Task: estimate the DFT-HSE06 result for cubic perovskite sodium tantalate (remark: doubtful).
Answer: m_e* 0.40 m0

Task: estimate the DFT-PBEsol result for Hg1 K2 Si1 Te4 (P4/nbm) (ordered, space group P-42m, 100% unlike pairs) (remark: doubtful).
Answer: m_e* 0.18 m0